Simulation summary

We ran r²SCAN on Na-doped Σ5 (310)[001] symmetric tilt grain boundary of bcc Mo (solute on the Mo site 1.2 Å away from the interface plane, boundary area of 0.78 nm² per solute atom) (remark: this method missed its lab check) and found that its impurity segregation energy with respect to the substitutional position in bulk Mo (negative = attractive) is -0.53 eV.